First-principles data

| formula | symmetry | system | theory | result |
|---|---|---|---|---|
| orthorhombic Hf2Nb5Tc | Pmm2 | spin-orbit: if heavy | Eliashberg theory (on r2SCAN's linear response, with PBEsol's spin-orbit correction) | intrinsic coherence length ξ_0 31 nm; superconducting gap variation across the Fermi surface (r2SCAN, SOC-corrected where applicable) 51 %; electron–phonon coupling constant times mean square phonon energy (r2SCAN, including any spin–orbit correction) 255 meV² |
| tetragonal N5TaTi4 | I4/m | spin-orbit: if heavy | Eliashberg theory (on r2SCAN's linear response, with PBEsol's spin-orbit correction) | intrinsic coherence length ξ_0 30 nm; superconducting gap variation across the Fermi surface (r2SCAN, SOC-corrected where applicable) 34 %; electron–phonon coupling constant times mean square phonon energy (r2SCAN, including any spin–orbit correction) 1186 meV² |
| orthorhombic HfMoNb4 | Pmma | spin-orbit: if heavy | Eliashberg theory (on r2SCAN's linear response, with PBEsol's spin-orbit correction) | intrinsic coherence length ξ_0 20 nm; superconducting gap variation across the Fermi surface (r2SCAN, SOC-corrected where applicable) 30 %; electron–phonon coupling constant times mean square phonon energy (r2SCAN, including any spin–orbit correction) 304 meV² |
| tetragonal Nb2SnTa | P-4m2 | - | Eliashberg theory (on r2SCAN's linear response, with PBEsol's spin-orbit correction) | intrinsic coherence length ξ_0 5 nm; electron–phonon coupling constant times mean square phonon energy (r2SCAN, including any spin–orbit correction) 356 meV²; logarithmic average phonon frequency ω_log in r2SCAN, including any spin-orbit correction 11.5 meV |
| Zr4Ti4Re | R3 | spin-orbit: if heavy | Eliashberg theory (on r2SCAN's linear response, with PBEsol's spin-orbit correction) | intrinsic coherence length ξ_0 21 nm; superconducting gap variation across the Fermi surface (r2SCAN, SOC-corrected where applicable) 19 %; electron–phonon coupling constant times mean square phonon energy (r2SCAN, including any spin–orbit correction) 241 meV² |
| monoclinic AsSc6Se5 | C2/m | - | r2SCAN meta-GGA | intrinsic coherence length ξ_0 1257 nm; defect-free London length λ_L with the r2SCAN functional 63 nm; electron–phonon coupling constant times mean square phonon energy in r2SCAN 156 meV²; logarithmic average phonon frequency ω_log in r2SCAN 17.5 meV |
| C40 tantalum digermanide | - | spin-orbit: if heavy | Eliashberg theory (on r2SCAN's linear response, with PBEsol's spin-orbit correction) | intrinsic coherence length ξ_0 170 nm; superconducting gap variation across the Fermi surface (r2SCAN, SOC-corrected where applicable) 25 %; electron–phonon coupling constant times mean square phonon energy (r2SCAN, including any spin–orbit correction) 192 meV² |